## Ru₂DyP₂ [#139]
HSE06 hybrid DFT results
density of states N(E) averaged over approximately E<sub>F</sub> ± 0.2 eV: 0.269 states/eV per atom
spin polarization ratio near the Fermi energy: 0.76 %
largest single-site spin moment (m<sub>max</sub>): 5.039 μB

## Ba<sub>2</sub>MnO<sub>3</sub> [Immm, orthorhombic], at the lattice parameters of Sr<sub>2</sub>MnO<sub>3</sub>
DFT-LDA results
density of states N(E) averaged over approximately E<sub>F</sub> ± 0.2 eV: 0.211 states/eV per atom
spin polarization ratio near the Fermi energy: -38.83 %
largest single-site spin moment (m<sub>max</sub>): 2.778 μB

## NbRu<sub>2</sub> [P6<sub>3</sub>/mmc, hexagonal], at the lattice parameters of MoRu<sub>2</sub>
rSCAN results
density of states N(E) averaged over approximately E<sub>F</sub> ± 0.2 eV: 0.943 states/eV per atom

## RuAgO<sub>4</sub> [I-4, tetragonal]
DFT (PBEsol) results
density of states N(E) averaged over approximately E<sub>F</sub> ± 0.2 eV: 0.817 states/eV per atom
spin polarization ratio near the Fermi energy: 34.00 %
largest single-site spin moment (m<sub>max</sub>): 0.234 μB

## NbWSSe<sub>3</sub> [P3m1, trigonal], under biaxial strain of -1.6% in the (0001) plane
DFT-LDA results
density of states N(E) averaged over approximately E<sub>F</sub> ± 0.2 eV: 0.501 states/eV per atom

## delta-Sb<sub>2</sub>Te, -0.8% uniaxial strain parallel to [1-100]
TM results
density of states N(E) averaged over approximately E<sub>F</sub> ± 0.2 eV: 0.077 states/eV per atom

## IrAg<sub>5</sub> [Cmmm, orthorhombic]
DFT (PBEsol) results
density of states N(E) averaged over approximately E<sub>F</sub> ± 0.2 eV: 0.489 states/eV per atom
isotropic shear modulus μ (Hill approximation): 39.54 GPa
E<sub>VRH</sub>: 108.9 GPa
VRH Poisson's ratio: 0.377
polycrystalline longitudinal elastic wave velocity v<sub>l</sub>: 3.989 km s⁻¹
transverse acoustic velocity v<sub>T</sub> in polycrystalline form: 1.774 km s⁻¹

## Pt<sub>4</sub>Pd<sub>3</sub>Si [I4/mmm, tetragonal], shear strain of +3.38% between the [110] and [001] directions
HSEsol results
density of states N(E) averaged over approximately E<sub>F</sub> ± 0.2 eV: 0.699 states/eV per atom
strain energy per atom: 4.054 meV per atom
shearing stress (τ): 2.694 GPa

## Mg<sub>4</sub>CuGa [I422, tetragonal], +3% (100) biaxial strain, out-of-plane dimension fixed
DFT-LDA results
density of states N(E) averaged over approximately E<sub>F</sub> ± 0.2 eV: 0.360 states/eV per atom
strain energy per atom: 12.53 meV per atom
⟨σ<sub>∥</sub>⟩ (tension positive): 3.480 GPa

## Lu<sub>2</sub>GaTe [R-3m, rhombohedral]
HISS results
density of states N(E) averaged over approximately E<sub>F</sub> ± 0.2 eV: 0.278 states/eV per atom
average band velocity magnitude at E<sub>F</sub>: 7.509 10⁵ m/s

## Si3C [P3m1]
DFT (PBEsol) results
density of states N(E) averaged over approximately E<sub>F</sub> ± 0.2 eV: 0.251 states/eV per atom
average band velocity magnitude at E<sub>F</sub>: 5.556 10⁵ m/s
direction-averaged ω<sub>p</sub>: 3.959 eV
in-plane Drude plasma frequency: 4.454 eV
ω<sub>p</sub> ∥ c: 2.714 eV
⟨ρλ⟩ (orientational average): 18.85 10⁻¹⁶ Ω m²

## InAsSnS [R3m, rhombohedral], at the lattice parameters of InSbSnS
HSE06 hybrid DFT results
density of states N(E) averaged over approximately E<sub>F</sub> ± 0.2 eV: 0.142 states/eV per atom

## YOs<sub>2</sub>GeAs [I4mm, tetragonal]
HSE03 results
density of states N(E) averaged over approximately E<sub>F</sub> ± 0.2 eV: 0.308 states/eV per atom
isotropic shear modulus μ (Hill approximation): 91.10 GPa
E<sub>VRH</sub>: 232.2 GPa
c<sub>11</sub>: 312.1 GPa
c<sub>12</sub>: 114.9 GPa
c<sub>13</sub>: 104.3 GPa

## PdRh<sub>2</sub> [I4/mmm, tetragonal]
TM results
density of states N(E) averaged over approximately E<sub>F</sub> ± 0.2 eV: 1.768 states/eV per atom
average band velocity magnitude at E<sub>F</sub>: 3.372 10⁵ m/s

## Ti5Ga [Cmmm], +3% uniaxial strain along [001]
mBEEF results
density of states N(E) averaged over approximately E<sub>F</sub> ± 0.2 eV: 1.244 states/eV per atom
strain energy per atom: 2.999 meV per atom
applied uniaxial stress (σ > 0 for tension): 1.932 GPa

## HfIr<sub>2</sub>Cu [I4/mmm, tetragonal]
revTPSS results
density of states N(E) averaged over approximately E<sub>F</sub> ± 0.2 eV: 0.753 states/eV per atom
average band velocity magnitude at E<sub>F</sub>: 3.889 10⁵ m/s

## TiNbO<sub>4</sub> [I-4m2, tetragonal], -1% uniaxial strain parallel to [001]
HSE06 hybrid DFT results
density of states N(E) averaged over approximately E<sub>F</sub> ± 0.2 eV: 0.138 states/eV per atom
spin polarization ratio near the Fermi energy: 62.87 %
largest single-site spin moment (m<sub>max</sub>): 0.618 μB
strain energy per atom: 0.605 meV per atom
applied uniaxial stress (σ > 0 for tension): -1.534 GPa

## Mo2PtNi [Pmmm]
DFT (PBEsol) results
density of states N(E) averaged over approximately E<sub>F</sub> ± 0.2 eV: 0.861 states/eV per atom
average band velocity magnitude at E<sub>F</sub>: 3.521 10⁵ m/s
isotropic shear modulus μ (Hill approximation): 117.5 GPa
E<sub>VRH</sub>: 309.2 GPa
direction-averaged ω<sub>p</sub>: 5.581 eV
⟨ρλ⟩ (orientational average): 8.412 10⁻¹⁶ Ω m²

## TaMoN [P4/nmm, tetragonal]
DFT-LDA results
density of states N(E) averaged over approximately E<sub>F</sub> ± 0.2 eV: 0.263 states/eV per atom

## VWMoRu [F-43m, cubic]
DFT-LDA results
density of states N(E) averaged over approximately E<sub>F</sub> ± 0.2 eV: 0.957 states/eV per atom
average band velocity magnitude at E<sub>F</sub>: 3.435 10⁵ m/s
isotropic shear modulus μ (Hill approximation): 124.3 GPa
E<sub>VRH</sub>: 328.1 GPa
c<sub>11</sub>: 480.2 GPa
c<sub>12</sub>: 213.5 GPa

## AgScIrPt [F-43m, cubic]
r2SCAN+rVV10 results
density of states N(E) averaged over approximately E<sub>F</sub> ± 0.2 eV: 0.520 states/eV per atom
average band velocity magnitude at E<sub>F</sub>: 5.677 10⁵ m/s
direction-averaged ω<sub>p</sub>: 5.672 eV
⟨ρλ⟩ (orientational average): 9.977 10⁻¹⁶ Ω m²

## tin monophosphide [R3m, rhombohedral]
rVV10 results
density of states N(E) averaged over approximately E<sub>F</sub> ± 0.2 eV: 0.085 states/eV per atom

## Mo<sub>2</sub>Si [P-3m1, trigonal]
DFT-LDA results
density of states N(E) averaged over approximately E<sub>F</sub> ± 0.2 eV: 0.640 states/eV per atom
average band velocity magnitude at E<sub>F</sub>: 5.658 10⁵ m/s

## YMgAl [Imma, orthorhombic]
MS2 results
density of states N(E) averaged over approximately E<sub>F</sub> ± 0.2 eV: 0.740 states/eV per atom